Calculated properties

The band of the bend of CH bonded to two C (mixed with the bend of CH bonded to two C and Hf; the 7th highest in wavenumber of 7 such; 2 modes per cell) at the reacting site after the step O-H* + Hf(MeCp)2Me(OMe) → O-Hf(MeCp)2(OMe)* + CH4 on surface-hydroxylated α-Al2O3(0001) with bridge-bonded OH at an areal density of 15.3 nm⁻² (simulation cell of 1.4 nm²) was studied in GGA-PBEsol (remark: not checked against measurements; the product may have lower forms; rough, from few k-points), where its IIR per cell (in-plane, x + y) equals 92 km/mol.

Within r2SCAN with semicore states, an O atom (bonded to 1 In and 2 Ga at 1.84 to 2.30 Å) in a-InGaZnO4 at a low density of 5.24 g/cm³ (pristine structure from quench run 8) (remark: such values missed their lab check; a learned potential made the glass) is found to have a ¹⁷O quadrupole coupling constant (C_Q) of 5.13 MHz.

Within r²SCAN, Zr–vacancy pair on the Al sublattice in AlZr in Cmcm (remark: this method missed its lab check on diffusion in compounds; a lower path may exist; uses lower magnetic states in which it wasn't relaxed) is found to have a migration energy Em (∥ b) of 2.41 eV and an activation energy for diffusion along b (formation + migration), stoichiometric crystal at 300 °C of 5.61 eV.

Within HSE, N on O's site in hexagonal La2O3 in P-3m1 (charge 0, spin 1/2, on the O site with 6 La at a mean 2.73 Å, about D3d symmetry, nucleus: N with 6 La at 2.76 to 2.77 Å and 6 O at 3.14 to 3.15 Å, part of the defect and with the most spin) is found to have a ¹⁴N HFC principal value Aii (lowest in magnitude) of -23.2 MHz, a ¹⁴N HFC principal value Aii (second largest in magnitude) of -23.2 MHz, a ¹⁴N HFC tensor principal value of greatest magnitude of 83.5 MHz and a core-polarization contribution to the ¹⁴N isotropic hyperfine coupling constant of -37.7 MHz.